Simulation summary

Pb4AsP3 [P-1], (001) slab by r2SCAN+rVV10 → ionization potential 4.33 eV
Si2CN4 [Aea2] by DFT (r2SCAN) → static dielectric constant 6.3
BiCdSc [P4/nmm], (001) slab by r2SCAN+rVV10 → surface energy 0.50 J/m2
BaCsSb [P4/nmm], (001) slab by DFT (r2SCAN) → surface energy 0.17 J/m2
ScPtIn [P-62m] by DFT (r2SCAN) → density 10.12 g/cm³, energy above competing phases -31 meV/atom, cohesive energy 5.06 eV/atom, states at Fermi level 0.75 per eV per atom
Al9Co2Sr [P6/mmm], (10-10) slab, ISPIN = 1 by DFT (r2SCAN) → surface energy 1.39 J/m2
fluorite-type copper dialuminide, (110) slab by DFT (r2SCAN) → surface energy 1.45 J/m2
K3C4S [R-3m], wavelength: 1064, thickness: 10 by DFT-PBEsol → least plasma energy over polarisations 0.00 eV, ratio of the second-greatest to the greatest of the three principal plasma energies 1, width of the clear window above the lowest plasmon 1.38 eV, reflectance at 1064 nm 66 %, plasmonic quality −ε1/ε2 at 1064 nm 0.64, lightness L* 28